formula, case, theory, remark, result
bare Cu(111), "reaction Ru(PhEt)(Et-chd) → Ru(PhEt)* + Et-chd* (Ru(PhEt)(Et-chd) = (1-ethyl-1,4-cyclohexadiene)(ethylbenzene)ruthenium) at a full inhibitor layer of acetylacetone (enol) (bound by Hacac → C5H7O2* + ½ H2; 2.7 per nm²), less one molecule per cell,, 1.48 nm² cell", rev-vdW-DF2//r²SCAN+rVV10, "not checked against measurements; from a constrained structure, not a true saddle; the inhibitors move aside, over an unknown barrier; the top may be a constrained point on the way into the layer", "TS energy relative to separated reactants 0.46 eV; ΔE_TS, inhibited minus uninhibited surface, each at its best site 0.25 eV"
bare W(110), "reaction Mo(C6H6)2 → C12H11Mo* + H* (by C-H scission) at a full inhibitor layer of aniline (bound by aniline → C6H6N* + ½ H2; 2.7 per nm²), less one molecule per cell,, 1.48 nm² cell", rev-vdW-DF2//r²SCAN+rVV10, not checked against measurements; a spectator ligand has slipped on or left its metal; a structure isn't fully relaxed; an unconfirmed saddle; other bonds change too, "TS energy relative to separated reactants -1.31 eV; ΔE_TS, inhibited minus uninhibited surface, each at its best site 1.88 eV"
amorphous HfO2 with 6.7 OH per nm², "reaction HfCl4 → HfCl3* + Cl* at a full inhibitor layer of FC6H4NH2 (bound by FC6H4NH2 + OH* → C6H5NF* + H2O; 3.3 per nm²), less one molecule per cell,, 1.19 nm² cell", ωB97M-V//r²SCAN+rVV10, not checked against measurements; one patch of a glass that a learned potential made, "TS energy relative to separated reactants -1.70 eV; E_a from the adsorbed state 1.33 eV; ΔE_TS, inhibited minus uninhibited surface, each at its best site 0.84 eV; ΔE_r for forming the adsorbed products from the non-interacting reactants -2.15 eV"
clean (0001) facet of Ru, "reaction MoO2(acac)2 → C10H13MoO6* + H* (by C-H scission; MoO2(acac)2 = bis(acetylacetonato)dioxomolybdenum), cell footprint 1.57 nm²", optB88-vdW//r²SCAN+rVV10, r2SCAN+rVV10 missed its lab check on barriers; a structure isn't fully relaxed, TS energy relative to separated reactants -2.92 eV